When tin replacing gallium (SnGa) in a sheet of AlGaO3 (1 in 7) is calculated with MACE-MPA-0 (machine-learned potential), the ΔE_sub is 2.88 eV.
When cadmium replacing zinc (CdZn) (12-fold site) in γ-brass Ag5Zn8 (1 in 16) is calculated with DFT-LDA (remark: doubtful: it includes the strain energy of another functional's geometry), the ΔE_sub is 0.13 eV.